{"formula": "amorphous In-Zn-O with In:Zn = 1:2", "case": "Zn atom (with a share of the trapped electrons; neighbours O at 1.98, 2.01 and 2.04 Å; nearest metal In at 2.56 Å; 1.89 Å from the defect) at an O vacancy holding one H (charge -1; as H on metal; the missing O was bonded to 2 In and 2 Zn; nearest metals Zn at 1.9 Å, In at 1.9 Å, Zn at 2.4 Å, In at 2.6 Å and Zn at 3.0 Å)", "xc": "HSE06 ΔSCF on r2SCAN geometries", "remark": "not checked against measurements; a learned potential made the glass; it may ionize in a larger cell; metals trap two of the electrons, and in HSE06 such forms are almost never as stable as charge +1; without the cell's charged background, about 0.2 eV higher per unit of positive charge", "Zn 2p core-level binding energy shift relative to the Zn average in the defect-free film [eV]": -0.22}
{"formula": "InGaZnO4 in non-crystalline form", "case": "reaction Ga-O + H2O → Ga-OH + H-O of one molecule with one Ga-O bond, at one 1.91 Å bond picked for a low transition state, with the attacked Ga bonded to 5 O, and the leaving O to 2 Ga and 1 In at angles of 104° and 105° to the bond", "xc": "transition-state theory on r2SCAN+rVV10", "remark": "not checked against measurements; a learned potential made the glass; other bonds change too; the search is unsure in glasses with a metal; a higher saddle may lie on the way; no tunnelling or back reaction", "log₁₀ of the pseudo-first-order rate constant per bond in s⁻¹, in equilibrium with gas at 1 bar and 400 °C": 6.2, "log₁₀ of the pseudo-first-order rate constant per bond in s⁻¹, in equilibrium with gas at 1 bar and 900 °C": 6.0}